Simulation summary

SnCaBa2Te4 (P2/m, no. 10), neutral Ca monovacancy, calculated in a cell of 32 atoms by r2SCAN -> average displacement of first-nearest-neighbor atoms away from the defect site 0.104 Å, maximum host-atom displacement Δr_max 0.173 Å
Au4VHf (P4/mmm, no. 123) by PET-OMat-S (machine-learned potential) -> lowest optical-branch frequency at the BZ center (negative for an imaginary mode) 60.77 cm^-1
Li2TeI6 (R-3, no. 148) by MGGAC -> hole effective mass (harmonic mean over directions) 1.634 m₀
La5SnGe2 (Fmmm), neutral Sn vacancy, 32-atom cell by LDA -> density of states within about 0.4 eV of the Fermi energy 1.167 states/eV per atom